First-principles data

Ag-Cu compound AgCu8 (C2/m) | DFT (r2SCAN) | energy relative to the I4/mmm structure: 4.99 meV/atom
NaCl-type SnTe | PBEsol+SOC (remark: doubtful: it includes the strain energy of another functional's geometry) | energy relative to the I4/mmm structure: -82.93 meV/atom
Ge2Si (I4/mmm), starting from the MoSi2-type structure | RPA@r2SCAN | energy relative to the I4/mmm structure: 30.32 meV/atom
rock-salt SnSe (Fm-3m) | RPA@r2SCAN (remark: doubtful: it includes the strain energy of another functional's geometry) | energy relative to the I4/mmm structure: -27.37 meV/atom